Computed values

| Formula | Symmetry | System | experiment | Method | Result |
|---|---|---|---|---|---|
| tetragonal ThIr2Si2 | I4/mmm | hydrogen in an interstitial position (H_{i}) | - | r2SCAN meta-GGA | H binding energy (one added atom) -0.67 eV; change in cell volume induced by one extra hydrogen atom 2.1 Å3; change in total cell magnetisation on addition of one hydrogen atom 0.00 Bohr magnetons |
| trigonal CaThCu2Si2 | P-3m1 | - | - | r2SCAN meta-GGA | volume 20.0 Å³ per atom |
| hexagonal W2CO2 | P-6m2 | - | - | r2SCAN meta-GGA | volume 11.4 Å³ per atom |
| cubic OsTeS | P2_13 | - | - | r2SCAN+rVV10 | ΔHf -0.26 eV/atom |
| rhombohedral Sr3Sn4Te7 | R3 | - | - | HSE06 hybrid DFT | calculated Eg (direct) 1.62 eV |
| Mo5SiB2 | I4/mcm | - | density = 8.81 g/cm³ (T2) | r2SCAN+rVV10 | mass per unit volume 8.79 g cm⁻³; signed distance to the hull of all other phases (positive above) 4 meV per atom; energy of cohesion 6.36 eV/atom; electronic DOS g(EF) 0.57 per eV per atom |
| orthorhombic titanium(III) oxide chloride | Pmmn | - | density = 3.14 g/cm³ (FeOCl type, 293 K, pycnometry) | r2SCAN+D4 | mass per unit volume 3.21 g cm⁻³ |
| tetragonal LaIrZnSnSi | P4/nmm | (001) surface | - | r2SCAN meta-GGA | workfunction 4.11 eV |
| HfSiO4 | I41/amd | - | - | HSE06 hybrid DFT | calculated Eg (direct) 7.68 eV |
| Si–NH–Si dimer capped with H3CO on the left and H on the right and strained by +2% | - | - | - | GGA-PBE | destabilization energy from strain and crowding 0.02 eV per dimer; E_ion 3.52 eV |
| Si: the Si(001) surface with 4 Ge added, structure 270fe0 | - | - | - | PBEsol | energy difference ΔE with respect to the starting configuration -0.36 eV |
| orthorhombic MgBe2O3 | Cmc2_1 | - | - | r2SCAN meta-GGA | ΔHf -2.92 eV/atom |
| TlZnAsS3 | Cmce | (001) surface | - | HSE06, with the vacuum from r2SCAN+rVV10 | IP (HSE06) 5.13 eV; EA (HSE06, most stable surface) 2.55 eV |
| hexagonal neodymium(III) phosphate | - | - | - | r2SCAN meta-GGA | equilibrium morphology flatness 1 |
| rhombohedral TbAlCl6 | R-3 | (10-11) surface | - | r2SCAN+rVV10 | energy of adsorption of CO using the density functional chosen for this attempt -0.48 eV |
| cation-first junction between In4PAs3 and underlying AlGa3Sb4 held at +0.5% strain | - | - | - | GGA-PBEsol | absolute barrier strain 1.98 % |